| Crystal | Case | Theory | Remark | Segregation energy from the eighth atomic layer to the sixth atomic layer (negative if favourable) [eV] |
|---|---|---|---|---|
| bare GaAs(001)c(4×4)α slab | neutral C atom on As's site, 1.28 nm² supercell | RPBE//r2SCAN+rVV10 | r2SCAN+rVV10 missed its lab check; may include the trapping of the dopant's carrier | -0.01 |